Simulation summary

Task: estimate the r2SCAN with HSE06 band edges result for ZrMo2 on AlP(001) (remark: this method failed its lab check).
Answer: ΦBn 0.49 eV and ΦBp 1.77 eV

Q: What does r2SCAN+rVV10 with HSE06 band edges give for a C15 YNi2(110) contact on zinc-blende ZnTe(110) (remark: this method failed a lab check: a barrier's change between two metals on one substrate)?
A: The ΦBn is 0.96 eV and the ΦBp is 1.07 eV.

Task: estimate the r2SCAN+rVV10 result for cubic TiN(100) on a tetragonal CdSiAs2(101) substrate.
Answer: shortest interatomic distance across the interface 2.52 angstrom and interfacial dipole -1.40 eV

Task: estimate the r2SCAN+rVV10 result for P63/mmc Os(0001) on P3221 SiO2(01-11) (remark: this method failed a lab check: work of separation).
Answer: work of separation 1.60 J/m2

Q: What does r2SCAN+rVV10 give for hexagonal WC(11-20) on a ferroelectric orthorhombic ZrO2(210) substrate?
A: The shortest interatomic distance across the interface is 1.98 angstrom and the interfacial dipole is 1.38 eV.

Task: estimate the r²SCAN result for AuGa on GaN(000-1).
Answer: interfacial energy 1.21 J/m2

Task: estimate the r2SCAN+rVV10 with HSE06 band edges result for Al(111) on CeO2(110) (fluorite structure).
Answer: ΦBn 0.60 eV
When Al on CeO2 is measured, the Schottky barrier for electrons is 0.62 eV (film, from 400-500 K data, MOS capacitor on p-Si, Schottky emission J-E).

Q: What does r2SCAN with HSE06 band edges give for the interface between HfPt3 and GaAs(001) (remark: this method failed its lab check)?
A: The ΦBn is 0.65 eV and the ΦBp is 0.57 eV.

Q: What does r²SCAN give for NiSi2(001) contact to Si(001) with sulfur substituted for silicon at the interface (1.69×10¹⁴ per cm²) (remark: a lone dopant may differ; an idealized interface; this method failed its lab check)?
A: The impurity energy at the interface relative to the Si interior is -0.61 eV, the interface segregation energy with respect to a bulk-like site in NiSi2 is -0.64 eV, the partitioning energy (bulk NiSi2 minus bulk Si) is 0.03 eV and the electron Schottky barrier height shift, doped minus undoped is -0.01 eV.

Q: What does r²SCAN give for Ti5Si3 on Si(110), with segregated In?
A: The interfacial energy is 0.83 J/m2.

Task: estimate the r²SCAN result for Sn in place of Ge or Si at the interface of Si0.75Ge0.25 on Si(110) (1.19×10¹⁴ per cm²) (remark: the alloy is an ordered stand-in).
Answer: energy on the substitutional site in the interior of Si relative to the main interface site 0.02 eV, relative energy when substituting for Si in the 5th Si atomic layer (main interface site = 0) 0.02 eV, energy for Si-site substitution in the third atomic layer of Si with respect to the main interfacial site 0.01 eV, ΔE (substituting for Si in Si atomic layer 2, relative to the main interface site) 0.01 eV, energy on the substitutional site in the first atomic layer of Si relative to the main interface site 0.00 eV and ΔE vs. main interface site (Si site, Si0.75Ge0.25 atomic layer 1) 0.01 eV

Q: What does r2SCAN+rVV10 give for rhombohedral InF3(10-11) on a chalcopyrite CuBS2(101) substrate?
A: The work of separation is 1.24 J/m2, the shortest interatomic distance across the interface is 1.38 angstrom and the interfacial dipole is 1.29 eV.

Task: estimate the r²SCAN result for HfSiO4 with a largely disordered LaW overlayer (remark: a learned potential made the glass; this method failed its lab check).
Answer: effective workfunction Φ_eff 3.525 eV

Task: estimate the r2SCAN+rVV10 with HSE06 band edges result for monolayer MoTe2 on Pt3Sn(111) (remark: this method failed a lab check: a barrier's change between two contacts, against spectra).
Answer: ΦBn 0.661 eV and ΦBp 0.715 eV

Q: What does r2SCAN with HSE06's opening give for an a-SiO2/largely crystalline HfO2 stack with a dipole layer of 50% Lu/50% Nb oxide, 3.6×10¹⁴ cations cm⁻² (remark: a learned potential made the glass; this method failed its lab check)?
A: The calculated slab bandgap is 4.542 eV.

Q: What does r2SCAN+rVV10 give for antifluorite Ir2P(110) on a hexagonal AlN(11-20) substrate?
A: The shortest interatomic distance across the interface is 2.11 angstrom and the interfacial dipole is 0.95 eV.

Q: What does r²SCAN give for Al2O3 with a crystalline ScTaC2 overlayer, with 2 interfacial O atoms per nm² (remark: a learned potential made the glass)?
A: The vacuum work function of the electrode cleaved from the insulator is 4.582 eV and the ideal work of separation with unrelaxed surfaces is 3.281 J/m2.

Task: estimate the r²SCAN result for As_Si at the C49-TiSi2(021)/Si(110) interface (0.6×10¹⁴ per cm²) (remark: an idealized interface; this method failed its lab check).
Answer: electron Schottky barrier height shift, doped minus undoped -0.06 eV

Q: What does r2SCAN+rVV10 with HSE06 band edges give for the tetragonal ZnGeP2(110)/fluorite CaF2(110) heterojunction?
A: The VBM of ZnGeP2 relative to CaF2 is 5.31 eV and the CBM of ZnGeP2 relative to CaF2 is -2.31 eV.

Q: What does r2SCAN+rVV10 give for Fm-3m MgO(100) on Fm-3m Pd(100) (remark: an idealized interface; this method failed its lab check)?
A: The relaxed-ion inverse interface capacitance is -0.8 m²/F and the additional equivalent oxide thickness (EOT) including ionic relaxation is -0.3 angstrom.

Task: estimate the r2SCAN+rVV10 with HSE06 band edges result for a rhombohedral Ti5Al2C3(0001) contact on orthorhombic TcP3(100) (remark: this method failed a lab check: a barrier's change between two metals on one substrate).
Answer: ΦBn 0.39 eV and ΦBp 0.56 eV

Q: What does r2SCAN+rVV10 give for orthorhombic ScAlN2(100) [wurtzite (11-20)] on a hexagonal InGaO3(0001) substrate?
A: The work of separation is 2.83 J/m2, the shortest interatomic distance across the interface is 1.71 angstrom and the interfacial dipole is 0.34 eV.

Q: What does r2SCAN+rVV10 with HSE06 band edges give for Pnnm RuP2(101) on Cmcm SnSe(010)?
A: The VBM of RuP2 relative to SnSe is -0.37 eV and the CBM of RuP2 relative to SnSe is 0.18 eV.

Q: What does a dielectric-dependent hybrid + SOC give for the PbTi0.5Zr0.5O3–SrHfO3 heterointerface on SrHfO3(001)?
A: The VBM of PbTi0.5Zr0.5O3 relative to SrHfO3 is 1.262 eV, the calculated Eg(PbZr0.5Ti0.5O3) is 3.163 eV and the calculated Eg(SrHfO3) is 6.437 eV.

Task: estimate the r2SCAN+rVV10 with HSE06 band edges result for monolayer Bi2Se3 on VSe2 (remark: this method failed a lab check: a barrier's change between two contacts, against spectra).
Answer: ΦBp 1.145 eV

Q: What does r2SCAN+rVV10 with HSE06 band edges give for P2/c LuTaO4(010) on C2/c Nb2O5(111)?
A: The VBM of LuTaO4 relative to Nb2O5 is 0.05 eV and the CBM of LuTaO4 relative to Nb2O5 is 1.65 eV.

Task: estimate the r2SCAN+rVV10 result for fcc Pt(100) on a triclinic Nb2Se9(001) substrate (remark: this method failed a lab check: work of separation).
Answer: work of separation 2.60 J/m2

Q: What does r2SCAN+rVV10 give for ZrSe2 on WSeS?
A: The interlayer binding energy is 15.60 meV/Å², the vertical distance between the layers is 3.425 angstrom and the interfacial dipole is 0.047 eV.

Task: estimate the r2SCAN+rVV10 result for Pnma YScO3(001) on Pnma Sb2Se3(100).
Answer: work of separation 0.65 J/m2, shortest interatomic distance across the interface 2.10 angstrom and interfacial dipole -0.57 eV

Q: What does r2SCAN+rVV10 with HSE06 band edges give for I4/mcm Mo2B(211) on F-43m LiAlSi(110) (remark: this method failed a lab check: a barrier's change between two metals on one substrate)?
A: The ΦBn is 0.11 eV and the ΦBp is 0.36 eV.

Task: estimate the r²SCAN result for the interface between Hf and H-terminated diamond(110).
Answer: interfacial energy 1.01 J/m2

Task: estimate the r2SCAN+rVV10 result for the tetragonal AgInSe2(110)/zinc-blende ZnTe(110) heterojunction (remark: not checked against measurements).
Answer: VBM of AgInSe2 relative to ZnTe -0.30 eV and CBM of AgInSe2 relative to ZnTe -1.54 eV